Calculated properties

HBO2 (space group C2)
functional: r²SCAN
optical dielectric constant: 2.72
frequency of the lowest-lying optic mode at the zone centre: 237 1/cm
ω_max(Γ) with LO–TO splitting: 3577 1/cm

Al4GeSiAs4 (space group R3m), temperature: 300
functional: HSE
BTE-calculated κ_latt in the direction of easiest heat flow at room temperature (DFT-HSE06): 82.36 W/(m·K)
orientation-averaged phonon thermal conductivity at room temperature excluding phonon-isotope scattering (BTE with the HSE06 hybrid functional): 79.26 W/(m·K)
Γ_4ph/Γ_total of heat-carrying modes (300 K, BTE, HSE06): 16.5 %
HSE06 BTE mean free path Λ_50 at 50% thermal conductivity accumulation at room temperature: 362.5 nm
BTE-calculated a-axis lattice thermal conductivity κ_L at room temperature at the HSE06 level: 82.36 W/(m·K)
κ_L along b at room temperature (BTE, HSE06): 82.36 W/(m·K)

NOAsF₆ (space group I2₁3)
functional: r²SCAN+rVV10
magnetization M: 0.00 μB per atom

Zr2MoN2 (space group P4/nmm), spin-orbit: if heavy
functional: r²SCAN
r2SCAN resistivity of a square wire of width 8 nm at room temperature, including any spin-orbit correction: 24.6 μΩ·cm